Computed values

- Al₂TaC₂ (C2/c, monoclinic): HSE bulk modulus B_0 181 GPa
- ZrMn₂Ga₃ (P4/mmm, tetragonal): MACE-MPA-0 (machine-learned potential) (remark: doubtful: it relaxed to a cell whose proportions differ from the given one's by over 8%) bulk modulus B_0 89 GPa
- Ir2PtCu (P4/mmm): HSE bulk modulus B_0 274 GPa
- Ta₃MoCo₂Cu₂ (P4mm, tetragonal): SevenNet-l3i5 (machine-learned potential) bulk modulus B_0 194 GPa
- Na₆PO₅Br (F4̄3m, cubic): SG4 bulk modulus B_0 40 GPa
- BaSrLi2P2 (P-3m1): LDA bulk modulus B_0 50 GPa
- YZrGe (P4/nmm, tetragonal): MACE-MPA-0 (machine-learned potential) bulk modulus B_0 78 GPa
- RuInSe₄ (P2₁/c, monoclinic): MACE-MPA-0 (machine-learned potential) (remark: doubtful: it relaxed to a cell whose proportions differ from the given one's by over 8%) bulk modulus B_0 77 GPa
- NaGdSe2 (R-3m): PET-OMat-S (machine-learned potential) bulk modulus B_0 38 GPa
- NbCu₂ (Fd3̄m, cubic): PET-OMat-S (machine-learned potential) bulk modulus B_0 158 GPa
- SnPtS₄ (P3m1, trigonal): PET-OMAD-S+D3(BJ) (machine-learned potential) (remark: doubtful: it relaxed to a cell whose proportions differ from the given one's by over 8%) bulk modulus B_0 61 GPa
- CsNaMgCdBi₂ (Pmm2, orthorhombic): MACE-MPA-0 (machine-learned potential) bulk modulus B_0 16 GPa
- La2YBiO4Te2 (Amm2): r²SCAN bulk modulus B_0 76 GPa
- BeHg₃STe₃ (Amm2, orthorhombic): r²SCAN bulk modulus B_0 48 GPa
- Fe2Ni9As (P4/mmm): MACE-MPA-0 (machine-learned potential) bulk modulus B_0 201 GPa
- SnH₃BrClF (Pnma, orthorhombic): HSE06+D3(BJ) bulk modulus B_0 4 GPa